compound	system	functional	remark	free-energy change from the separated reactants to the third transition state at 25 °C (formation of the Si-F bond and transfer of 2 H) [kJ/mol]
splitting by HF2⁻ dissolved in water of the Si-Si bond between adjacent SiH2 units of the ring SiH2(SiH2)3 (a cluster standing in for amorphous silicon)	3 additional explicit water molecules, 1 M etchant, associative mechanism	ωB97M-V/C-PCM//B3LYP-D4	this method missed its lab check; no saddle was found, so a constrained structure stands in for it	38.6